Computed values

When a substitutional antimony impurity at the niobium site (SbNb) in palmierite-type Ba3Nb2O8 (1/4 substitution) is calculated with TPSS (remark: doubtful: it includes the strain energy of another functional's geometry), the substitutional energy is 4.2 eV.